{"compound": "Ti6Nb2Pd3Pt", "space_group": "I4mm, #107", "method": "GAM", "remark": "doubtful: the cell and its end members may not have kept one structure", "E_mix (ref. Ti3NbPd2 and Ti3NbPt2, both P4/mmm) [meV per atom]": -5.251}